Calculated properties

Task: estimate the ωB97M-V//ωB97X-D3(BJ) result for gaseous Ni(OH)(hfac)⁺ (cation of: (hexafluoroacetylacetonato)(hydroxo)nickel) (remark: a ground state's spin is unsure; spin-contaminated).
Answer: ground-state spin multiplicity 2

Task: estimate the DD-PBE0 on HSE06 geometries result for the In_Ga–Mn_Ga complex in wurtzite gallium mononitride [P63mc, no. 186] (charge +2, spin 1, about C1 symmetry, nucleus: Mn with 4 N at 1.78 to 1.82 Å, part of the defect and with the most spin) (remark: not checked against measurements).
Answer: quadrupole coupling eQVzz/h of ⁵⁵Mn -9.84 MHz

Q: What does harmonic transition-state theory on optB88-vdW//rev-vdW-DF2 give for Si3H8* dissociation into SiH3SiHSiH3* and H* on Si-terminated Mo3Si(110) with 5.9 preadsorbed I atoms per nm² (1.35 nm² surface supercell) (remark: the same calculation in rev-vdW-DF2 missed its lab check on clean surfaces' barriers; an adsorbate has partly split; the layer rearranges into a higher form than its reference, and a lower one may exist)?
A: The log10 of the backward rate constant in s⁻¹ (300 °C, per site at unit coverages) is 11.3.

Task: estimate the HSE06-D3(BJ)//r2SCAN+rVV10 result for the etch step *SnF2 + *O + HF(g) + HF(g) → *SnF2-F + *O-H + HF(g) (HF splitting its H-F bond over SnF2 and O, with a second HF as the proton's relay) on fluorinated tetragonal (rutile) SnO2(110) with surface densities of 4.7 nm⁻² terminal F and 4.7 nm⁻² bridging F (before the step the site Sn has bonds of 2.02, 2.02, 2.03 and 2.03 (to O) and 2.08 and 2.08 Å (to F), 1.29 nm² slab cell) (remark: not checked against measurements; sensitive to the slab's thickness).
Answer: activation barrier (from the adsorbed state) 1.31 eV, transition-state energy (relative to the separated reactants) 0.54 eV, reverse barrier (from the adsorbed products) 0.06 eV and overall barrier (largest rise from any state to a later one, desorption included) 1.81 eV

Q: What does hybrid DFT (HSE06) give for Er on Ta's site in ferroelectric LiTaO3 [R3c] (remark: the host's gap is unsure; 4f levels left out)?
A: The transition level above valence band (+3/+2) is 0.91 eV, the transition level below conduction band (+3/+2) is 4.52 eV, the transition level above valence band (+2/-2) is 1.32 eV and the transition level below conduction band (+2/-2) is 4.10 eV.

Q: What does HSE06 on r2SCAN geometries give for a Ga atom (bonded to 5 O; 3.33 Å from the defect) at an O vacancy with one H 2.5 Å away (charge -1; as H on metal; the missing O was bonded to 1 Ga and 2 Zn; the metals nearest to the vacant site are Ga at 1.6 Å, Zn at 1.7 Å, Zn at 2.2 Å, Ga at 2.9 Å and Ga at 3.3 Å) in amorphous Ga-Zn oxide (Ga:Zn = 1:1) (remark: such values missed their lab check; a learned potential made the glass; metals trap two of the electrons)?
A: The quadrupole coupling C_Q of ⁷¹Ga is -14.3 MHz.

Q: What does PBEsol ΔSCF on HSE06 geometries give for a Si atom (bonded to 3 Si at 2.33 to 2.34 Å and 1 Ge at 2.38 Å; 2.6 Å from the defect's centre; 0.7 Å into the Si from the interface) at interstitial H (charge -1; 0.5 Å into the Si from the interface) in a stack of coherent epitaxial Si0.5Ge0.5 film on Si(001) (remark: atoms' shifts narrowly missed their lab check; one small model of the interface; the frozen core made Si's shifts 12% too large in test molecules; includes this model's interface dipole)?
A: The core-level Si 2p binding-energy shift (relative to the mean line inside the Si0.5Ge0.5 without the defect) is -0.41 eV, the initial-state part of the Si 2p shift (relative to the mean line inside the Si0.5Ge0.5 without the defect) is -0.42 eV and the final-state (screening) part of the Si 2p shift (relative to the mean line inside the Si0.5Ge0.5 without the defect) is 0.01 eV.

Q: What does r2SCAN+rVV10 give for initially bare tetragonal SrTiO3(001), SrO-ended, after replacing 0.8 O per nm² by 2 F each (1.21 nm² cell) (remark: from a provisional projection)?
A: The mean ICOHP of the intact back bonds to O before the modification (surface Ti bonded to 1 F of the added atoms) is -4.44 eV and the mean ICOHP of the intact back bonds to O after the modification (surface Ti bonded to 1 F of the added atoms) is -5.07 eV.

Task: estimate the DFT (r2SCAN) result for carbon substituting for oxygen together with added hydrogen near the amorphous Al2O3/amorphous InGa3Zn2O8 interface (within non-crystalline InGa3Zn2O8, 1.8 Å from interface no. 1) (remark: one site in one model; one charge is only metastable; the glass itself may hold the carrier; the passivant doesn't stay bonded at the defect; includes a wider rearrangement of the stack; an unsure charge correction; the same calculation in HSE06 missed its lab check).
Answer: transition level above valence band of amorphous InGa3Zn2O8 (+7/+5) 2.56 eV and transition level above valence band of amorphous InGa3Zn2O8 (+7/-1) 2.12 eV

Task: estimate the r2SCAN on HSE06 geometries result for Al on Y's site next to a vacancy of O in cubic Y2O3 [Ia-3] (charge -1, spin 1/2, on the Y site with 6 O at a mean 2.28 Å, about C1 symmetry, nucleus: Y with 5 O at 2.15 to 2.37 Å, 3.62 Å from the atom with the most spin).
Answer: net spin on the atom (in its Voronoi cell) 0.086 electrons

Q: What does spin-polarized r2SCAN+rVV10 on geometries relaxed without spin give for a (001)-oriented ferroelectric PbTiO3 film (P4mm) sandwiched between short-circuited VN(001) electrodes (16-cation-plane film ending in TiO2 below and PbO above, B1 VN in-plane strained to match the film, abrupt monodomain model) (remark: not checked against measurements; the electrode is strained by up to 5.3%)?
A: The energy difference between the polarities (polarized up minus down) is 0.37 J/m².

Task: estimate the HISS result for a regular C-O bond near the SiO2/4H-SiC(1-100) interface (0.4 Å into the amorphous SiO2 from interface 1, total charge 0, reaction: C-O + H2O → C-OH + H-O) (remark: one path at one site in one model; may include a change elsewhere in the stack; more than one step, with one saddle converged; the reactants have a lower arrangement; not checked against measurements).
Answer: forward barrier 2.26 eV

Task: estimate the rev-vdW-DF2//r2SCAN+rVV10 result for the reaction O-AlMe(OiPr)* + H2O → O-Al(OH)(OiPr)* + CH4 (co-reactant's ligand exchange; following O-H* + AlMe2(OiPr) → O-AlMe(OiPr)* + CH4; the grafted Al is bonded to one O and one OH of the surface) on hydroxylated monoclinic HfO2(-111), with 2.3 terminal OH and 2.3 bridging OH per nm² (1.31 nm² cell) (remark: r2SCAN+rVV10 missed its lab check on barriers; a higher saddle may lie on the way; the barrier may be largely the molecule's release from another site).
Answer: activation barrier (from the adsorbed state) 1.74 eV, transition-state energy (relative to the separated reactants) 0.49 eV and reverse barrier (from the adsorbed products) 2.06 eV

Q: What does DFT (r2SCAN) give for F on O's site in amorphous Ga-Zn oxide (Ga:Zn = 5:1) (at an O site originally bonded to Ga at 1.81 Å, Ga at 1.92 Å, Zn at 2.02 Å, Fermi level at the conduction band minimum, against ½F2 and ½O2) (remark: a learned potential made the glass; not checked against measurements; one site in one model; the ion has left its site, so it's more like an interstitial near a neutral vacancy)?
A: The formation energy (charge -1) is 0.63 eV.

Task: estimate the hybrid DFT (HSE06) result for the F_O–V_O complex in HfSiO4 (hafnium(IV) silicate) [I41/amd, no. 141] (charge -2, spin 1/2, about Cs symmetry, nucleus: O with 1 Si at 1.64 Å and 2 Hf at 2.05 to 2.32 Å, 2.32 Å from the atom with the most spin, mean of 2 alike).
Answer: isotropic ¹⁷O hyperfine coupling a -2.54 MHz, axial ¹⁷O hyperfine coupling b (A∥ = a + 2b) -2.74 MHz, quadrupole coupling eQVzz/h of ¹⁷O -3.42 MHz, field-gradient asymmetry η 0.87, net spin on the atom (in its Voronoi cell) 0.024 electrons and net p spin on the atom (in its PAW sphere) 0.009 electrons

Q: What does ωB97M-V on a saddle from the learned potential OrbMol-v2 give for the gas-phase protolysis Zr(CH3O)3Cl + CH3OH → Zr(CH3O)4 + HCl (remark: not checked against measurements; DFT didn't confirm this saddle)?
A: The transition-state electronic energy relative to the separated reactants (singlet path) is 20.0 kJ/mol.

Task: estimate the rev-vdW-DF2 result for fluorine interstitial in the subsurface region of Cu(111) (fluorine overlayer of 5.9 atoms/nm² (3 per cell), most loosely bound atom at its most stable interstitial site 2.15–4.3 Å deep, others left adsorbed) (remark: this method missed its lab check on pure metals; a host atom moved far off its site; metastable, as a structure with a displaced host atom lies lower).
Answer: energy relative to F on the surface 2.76 eV

Q: What does DFT (r2SCAN) give for HfB2 (hafnium diboride) [P6/mmm, no. 191] (AlB2 structure, sheared on the (0001) plane in the [2-1-10] direction, all other stresses zero)?
A: The shear modulus (at small strain) is 273 GPa.

Task: estimate the PBEsol ΔSCF on r2SCAN+rVV10 geometries result for a Ti atom (in C4H12O4Ti; bonded to 4 O, and to O of the surface) of reacted Ti(OMe)4 (turned into C4H13O5Ti (with OH from the slab, on Si)) on (2×1)-reconstructed Si(100) surface with one Si–OH and one Si–H per dimer, all Si–OH on the same side of the row (adsorbate coverage of 0.85 per nm²) (remark: its lab check passed, but had no case like this; the surface is metastable, as it has a lower form; its calibration, in a metal, may not carry over; other products may be lower; less sure, as electrons probably drifted into a level that the hole pulls down; less sure for a transition metal in a compound).
Answer: core-level Ti 2p3/2 binding energy (from the vacuum level of the adsorbate-free surface, calibrated to one measured line) 461.17 eV

Q: What does DFT (r2SCAN) give for Br_S in zinc-blende cadmium(II) sulfide [F-43m, no. 216]?
A: The Bader charge of the Br atom (defect charge +1) is -0.58 e.

Task: estimate the LAK on r2SCAN geometries result for an O atom (neighbours Ga at 1.82 Å (which has 4 O), Ga at 1.87 Å (4 O), In at 2.15 Å (5 O); 2.58 Å from the defect) at an O vacancy holding one H (charge +1; as H on metal; the missing O was bonded to 2 In and 2 Ga; nearest metals Ga at 1.9 Å, In at 2.1 Å, In at 2.3 Å, Ga at 2.5 Å and Ga at 3.7 Å) in amorphous In-Ga oxide (In:Ga = 1:2) (remark: such values missed their lab check; a learned potential made the glass; the structure isn't a minimum in HSE06).
Answer: quadrupole coupling C_Q of ¹⁷O 5.22 MHz and field-gradient asymmetry η 0.38

Task: estimate the optB86b-vdW on r2SCAN geometries result for Os on Si's site in RuSi [Pm-3m] (remark: not checked against measurements; may not be converged with the cell's size).
Answer: solution energy (against bulk Os and bulk Si) 3.97 eV

Q: What does RPBE//r2SCAN+rVV10 give for the reaction Ni* + Cl* + CH3OH(g) → Ni(OCH3)* + HCl(g) at the added Ni atom (originally bonded to 4 Cl) on NiCl2(10-14) surface with one added formula unit of NiCl2 (surface unit cell of 1.44 nm²) (remark: not checked against measurements; its electronic state is in doubt)?
A: The reaction energy of the ligand's uptake is 0.53 eV.

Q: What does r2SCAN+rVV10 give for the reaction In-O + H2 → In-H + H-O of one molecule with one In-O bond in non-crystalline In2O3 (for one 2.24 Å In–O linkage taken as typical, its attacked In having 6 bonds to O and its outgoing O bridging 4 In at 97°, 99° and 111° to the linkage) (remark: this method missed its lab check on reaction energies; a learned potential made the glass; other bonds change too; the search is unsure in glasses with a metal; reducing the cations instead may be far more favourable)?
A: The free energy of reaction (each gas at 1 bar, 25 °C) is 1.38 eV, the free energy of reaction (each gas at 1 bar, 400 °C) is 1.87 eV and the free energy of reaction (each gas at 1 bar, 900 °C) is 2.52 eV.